Simulation summary

Q: What does DFT (PBEsol) give for S substituting for P in Al2NP (space group R3m) (1 in 7)?
A: The lattice parameter along the a axis is 3.431 Å, the unit-cell edge length c is 17.42 Å, the average nearest-neighbor distance at the 4-coordinate dopant site is 2.301 Å and the change in average atomic volume is -1.128 %.

Q: What does DFT (PBEsol) give for substitutional In on the Hg site in stannite-type HgCu2GeS4 (+1.5% (001) epitaxial strain, dopant fraction 1/4)?
A: The lattice parameter along the a axis is 5.539 Å, the unit-cell edge length c is 10.29 Å, the average nearest-neighbor distance at the 4-coordinate dopant site is 2.536 Å and the change in average atomic volume is 0.438 %.